{"formula": "the gas-phase reaction Cu(acac)(N2) → Cu(acac) + N2", "case": "acac: acetylacetonato", "xc": "ωB97M-V//PBE0-D3(BJ)", "remark": "this method missed its lab check", "bond-breaking enthalpy at 298 K [kJ/mol]": 61.1, "reaction Gibbs free energy at 298 K and 1 bar [kJ/mol]": 21, "reaction Gibbs free energy at 500 K and 1 bar [kJ/mol]": -8, "reaction Gibbs free energy at 700 K and 1 bar [kJ/mol]": -36}
{"formula": "gas-phase reaction Cu(hfac)(vtms) → Cu(vtms) + hfac", "case": "hfac: hexafluoroacetylacetonato, vtms: vinyltrimethylsilane", "xc": "r2SCAN-D4//PBE0-D3(BJ)", "remark": "not checked against measurements", "bond-breaking enthalpy at 298 K [kJ/mol]": 508.2}